At the r2SCAN+rVV10 level, Mo(NMe2)4 adsorbed on TiN(111), with a full layer of O in the places of the next N (coverage 1.08 per nm², intact) (remark: an idealized termination; a bond of the surface opens) shows a min. d(N–Ti), adsorbate N to surface Ti of 2.05 angstrom, a largest change in Mo-N bond length on adsorption of 0.201 angstrom and a largest change in C-N bond length on adsorption of 0.027 angstrom.